We ran r2SCAN on orthorhombic Mo1 Ti4 V1 in Amm2 and found that its mean distance from Ti to its 8 nearest neighbours is 2.777 Å.
We ran PBEsol on monoclinic Ag2 Co8 Nb5 Ti1 in P2/m and found that its mean distance from Ti to its 8 nearest neighbours is 2.494 Å and its mean distance from Nb to its 8 nearest neighbours is 2.595 Å.